Calculated properties

Ag3Cu3SnSb (Pmm2), +1% biaxial strain in the (001) plane / PBEsol / a 4.503 Å / b 5.851 Å / lattice parameter c 5.009 Å / calculated density 9.496 g/cc / mean nearest-neighbour distance 2.759 Å / smallest first-neighbour distance of silver 2.754 Å
Cd4SSeTe2 (Pm), +2.4% biaxial strain in the (001) plane / PBEsol / a 7.381 Å / b 4.507 Å / lattice parameter c 7.423 Å / calculated density 5.487 g/cc / mean nearest-neighbour distance 2.648 Å / smallest first-neighbour distance of cadmium 2.548 Å
Sn$_{2}$Fe$_{5}$HfGe$_{2}$ (Cm), +1% equibiaxial strain in (100) / PBE / a 9.075 Å / b 5.432 Å / lattice parameter c 7.241 Å / calculated density 8.460 g/cc / mean nearest-neighbour distance 2.566 Å / smallest first-neighbour distance of germanium 2.534 Å
HfSiO4 (R-3m) / PBE / a 5.551 Å / lattice parameter c 30.57 Å / calculated density 3.305 g/cc / mean nearest-neighbour distance 1.748 Å; vs expt.: HfSiO4 (zircon type (hafnon), I41/amd): density 6.97 g/cm³ (synthetic)
Nb2WVO8 (Cmm2), -1.5% biaxial strain in the (001) plane / r²SCAN / a 6.617 Å / b 6.745 Å / lattice parameter c 5.957 Å / calculated density 6.852 g/cc / mean nearest-neighbour distance 1.951 Å / smallest first-neighbour distance of tungsten 1.933 Å
BST50 (P4mm), uniaxial strain ε = +0.8% along [110] / PBEsol / a 3.948 Å / lattice parameter c 7.907 Å / calculated density 5.613 g/cc / mean nearest-neighbour distance 2.091 Å / smallest first-neighbour distance of strontium 2.705 Å / avg. transverse strain ε$_{T}$ -0.228 %
InGa5N6 (Cm) / r²SCAN / a 11.98 Å / b 3.242 Å / lattice parameter c 7.738 Å / calculated density 6.271 g/cc / mean nearest-neighbour distance 1.961 Å / β (conventional cell) 105.2 degrees
Sn4GeSi3 (R3m), +1% biaxial strain in the (0001) plane / PBEsol / a 4.266 Å / lattice parameter c 41.98 Å / calculated density 4.756 g/cc / mean nearest-neighbour distance 2.562 Å / smallest first-neighbour distance of germanium 2.545 Å / maximum distance from Ge to its first-shell neighbors 2.648 Å
cobalt aluminide (P2$_{1}$3), +2.4% equibiaxial strain in (111) / PBEsol / a 4.589 Å / calculated density 5.912 g/cc / mean nearest-neighbour distance 2.382 Å / smallest first-neighbour distance of aluminum 2.348 Å / maximum distance from Al to its first-shell neighbors 2.893 Å / lattice strain Δd/d$_{0}$ of the (111) planes -1.917 %; vs expt.: unstrained CoAl (B2, Pm-3m): density 6.14 g/cm³ (from lattice parameters)
CuNaO (P4/mmm) / PBE / a 3.469 Å / lattice parameter c 3.660 Å / calculated density 3.866 g/cc / mean nearest-neighbour distance 2.038 Å
VTiO$_{4}$ (Cm), uniaxial strain ε = +1% along [010] / PBE / a 12.09 Å / b 3.790 Å / lattice parameter c 6.520 Å / calculated density 3.774 g/cc / mean nearest-neighbour distance 1.837 Å / smallest first-neighbour distance of titanium 1.771 Å
Mn$_{2}$FeBaO$_{6}$ (C2/m) / PBE+U / a 21.34 Å / b 3.986 Å / lattice parameter c 5.800 Å / β (conventional cell) 99.00 degrees